DFT results

PBEsol run on MnMoN2 [P-6m2], at 12 GPa finished: relative change in volume ΔV/V_0 = -3.314 %
WC run on Zr2VN3 [P-3m1] (remark: doubtful) finished: ΔH_f = -1.84 eV/atom
r2SCAN+SOC run on NbTi3Si3Ge [Pm] finished: electronic DOS in a window of about ±0.2 eV centered on the Fermi energy = 0.530 states/eV per atom
LDA run on In2GaAlN4 [R3m] (remark: doubtful: it includes the strain energy of another functional's geometry) finished: ΔH_f = -0.64 eV/atom
LDA run on LaScTe3 [P3m1], with the lattice vectors of LaAlTe3 finished: m_h* (harmonic average over directions) = 0.680 mₑ
MACE-MPA-0 (machine-learned potential) run on B2 RuAl [Pm-3m], (001) plane strained biaxially by -1% (remark: without LO-TO splitting) finished: top zone-centre optical mode = 300 cm^-1
rigid-ion Morse (force field) run on MgZnO2 [P-6m2], uniaxial strain ∥ [0001]: +1.6%, transverse dimensions constant finished: E(ε) − E(0) = 2.113 meV/atom, σ_uniaxial (tensile > 0) = 3.691 GPa
LDA run on CdGeO2 [P4mm] finished: calculated direct gap E_g,dir = 1.202 eV